Computed values

DFT-PBEsol gives NaLuO2 in #194 a lowest zone-center optical phonon frequency (negative if imaginary) of 31.12 1/cm, an average lattice thermal conductivity at 300 K of 8.961 W m⁻¹ K⁻¹, a basal-plane (⊥ c) lattice thermal conductivity at T = 300 K of 11.17 W m⁻¹ K⁻¹, a lattice thermal conductivity κ_L along c at 300 K of 4.547 W m⁻¹ K⁻¹ and an orientation-averaged phonon thermal conductivity at 300 K for isotopically pure material of 8.964 W m⁻¹ K⁻¹.
SevenNet-l3i5 (machine-learned potential) predicts that Cu2Ag3 in #71 has a lowest zone-center optical phonon frequency (negative if imaginary) of 62.58 1/cm.
DFT-PBEsol predicts that Hf2N2O in #12 has a lowest zone-center optical phonon frequency (negative if imaginary) of 97.03 1/cm.
DFT (r2SCAN) predicts that Ta2NbSn2 in #127 has a lowest zone-center optical phonon frequency (negative if imaginary) of 36.11 1/cm.
DFT (r2SCAN) predicts that FrKF2 in #166 ((0001) biaxial strain, ε = -1.2%) has a lowest zone-center optical phonon frequency (negative if imaginary) of 66.77 1/cm, a mean electronic dielectric constant ε_∞ of 2.284, a polarization-averaged long-wavelength refractive index of 1.511 and a birefringence Δn (n_e − n_o) of -0.034.
DFT (r2SCAN) gives Sc2SnSe in #166 (remark: doubtful: it relaxed to a cell whose proportions differ from the given one's by over 8%) a lowest zone-center optical phonon frequency (negative if imaginary) of 130.3 1/cm.
rev-vdW-DF2 predicts that CdCl2 in #164 has a lowest zone-center optical phonon frequency (negative if imaginary) of 128.5 1/cm, an average lattice thermal conductivity at 300 K of 2.132 W m⁻¹ K⁻¹, a basal-plane (⊥ c) lattice thermal conductivity at T = 300 K of 2.837 W m⁻¹ K⁻¹ and an orientation-averaged phonon thermal conductivity at 300 K for isotopically pure material of 2.145 W m⁻¹ K⁻¹.
DFT-PBEsol predicts that MgZn4S4Se in #160 has a lowest zone-center optical phonon frequency (negative if imaginary) of 41.01 1/cm, a mean electronic dielectric constant ε_∞ of 5.884, a polarization-averaged long-wavelength refractive index of 2.426 and a birefringence Δn (n_e − n_o) of -0.028.
DFT (r2SCAN) gives MgCdTeS in #6 (under +5.4% shear between [001] and [010]) a lowest zone-center optical phonon frequency (negative if imaginary) of 26.05 1/cm.
r2SCAN+rVV10 predicts that ordered MoS0.25Te1.75 in #156 (-3% strain along [0001], no Poisson relaxation) has a lowest zone-center optical phonon frequency (negative if imaginary) of 19.53 1/cm.
PET-OMAD-S (machine-learned potential) predicts that TaVCu6Zn4 in #139 (under +1.2% shear between [110] and [001]) has a lowest zone-center optical phonon frequency (negative if imaginary) of 86.54 1/cm.
DFT (r2SCAN) predicts that Li3MoO3F3 in #146 (under an applied pressure of 6 GPa) has a lowest zone-center optical phonon frequency (negative if imaginary) of 185.8 1/cm, a mean electronic dielectric constant ε_∞ of 2.959, a polarization-averaged long-wavelength refractive index of 1.720 and a birefringence Δn (n_e − n_o) of -0.145.
hybrid DFT (HSE06) predicts that YNbO4 in #36 has a lowest zone-center optical phonon frequency (negative if imaginary) of 83.51 1/cm.
DFT-PBEsol predicts that ordered CdS0.5Te0.5 in #31 (under an applied pressure of 1 GPa) has a lowest zone-center optical phonon frequency (negative if imaginary) of 29.30 1/cm.
hybrid DFT (HSE06) predicts that ThCr2Si2-type SrCo2Si2 ((001) biaxial strain, ε = -0.5%) has a lowest zone-center optical phonon frequency (negative if imaginary) of 154.8 1/cm.
MACE-MPA-0 (machine-learned potential) gives Ba4Zn3HgAs4 in #1 (in the unit cell of Ca4Zn3HgAs4) a lowest zone-center optical phonon frequency (negative if imaginary) of 41.89 1/cm.
DFT-PBEsol predicts that TiNbMoIr in #216 has a lowest zone-center optical phonon frequency (negative if imaginary) of 182.4 1/cm.
DFT-PBEsol predicts that In5GaSb6 in #21 has a lowest zone-center optical phonon frequency (negative if imaginary) of 37.01 1/cm, an average lattice thermal conductivity at 300 K of 8.921 W m⁻¹ K⁻¹ and an orientation-averaged phonon thermal conductivity at 300 K for isotopically pure material of 8.954 W m⁻¹ K⁻¹.
DFT (r2SCAN) gives Ba2GaO3Br in P4/nmm a lowest zone-center optical phonon frequency (negative if imaginary) of 34.18 1/cm, a mean electronic dielectric constant ε_∞ of 3.963, a polarization-averaged long-wavelength refractive index of 1.991 and a birefringence Δn (n_e − n_o) of -0.074.
DFT (r2SCAN) gives Nb4Ir in #87 a lowest zone-center optical phonon frequency (negative if imaginary) of 111.7 1/cm.
PET-OMat-S (machine-learned potential) predicts that TiIr5 in Cmmm has a lowest zone-center optical phonon frequency (negative if imaginary) of 94.64 1/cm.
SevenNet-l3i5 (machine-learned potential) predicts that Sc2Pb in #194 has a lowest zone-center optical phonon frequency (negative if imaginary) of 33.57 1/cm.
DFT (LDA) gives Sc2MoB6 in P6/mmm a lowest zone-center optical phonon frequency (negative if imaginary) of 272.3 1/cm.
PET-MAD-S 1.6+D3(BJ) (machine-learned potential) predicts that RbZn2AlS4 in #121 has a lowest zone-center optical phonon frequency (negative if imaginary) of 68.51 1/cm.
DFT-PBEsol gives K2NaIrH6 in #225 ((110) biaxial strain, ε = -0.8%) a lowest zone-center optical phonon frequency (negative if imaginary) of 123.9 1/cm, a mean electronic dielectric constant ε_∞ of 3.547 and a polarization-averaged long-wavelength refractive index of 1.883.
DFT-PBEsol predicts that ScNbO4 in #13 (in the unit cell of AlNbO4) has a lowest zone-center optical phonon frequency (negative if imaginary) of -118.5 1/cm, a mean electronic dielectric constant ε_∞ of 5.705 and a polarization-averaged long-wavelength refractive index of 2.389.
DFT-PBEsol predicts that VPd2Pt in #123 ((100) biaxial strain, ε_∥ = -2.4%, ε_⊥ = 0) has a lowest zone-center optical phonon frequency (negative if imaginary) of 133.2 1/cm.
r2SCAN+D3(BJ) gives InAlTe3 in P21/m (+1.2% shear strain between [010] and [001]) a lowest zone-center optical phonon frequency (negative if imaginary) of 20.19 1/cm.
PET-MAD-S 1.6 (machine-learned potential) gives BeHgGeTe4 in #82 a lowest zone-center optical phonon frequency (negative if imaginary) of 44.57 1/cm.
DFT-PBEsol gives CsAuZrF6 in C2 (on the lattice of CsInZrF6) a lowest zone-center optical phonon frequency (negative if imaginary) of -154.3 1/cm, a mean electronic dielectric constant ε_∞ of 2.225 and a polarization-averaged long-wavelength refractive index of 1.492.
PET-OMat-S (machine-learned potential) predicts that Li3TaS4 in P-43m has a lowest zone-center optical phonon frequency (negative if imaginary) of 95.54 1/cm.
DFT (r2SCAN) gives InGa3As2Sb2 in Amm2 (at 6 GPa) a lowest zone-center optical phonon frequency (negative if imaginary) of 32.14 1/cm.